Calculated properties

* K2NiF4-type Rb2ZnF4 (I4/mmm): evGW0 calculated band gap 9.2 eV
* tetragonal BaMgPb (P4/nmm, #129): r²SCAN+rVV10 V/N 34 Å^3/atom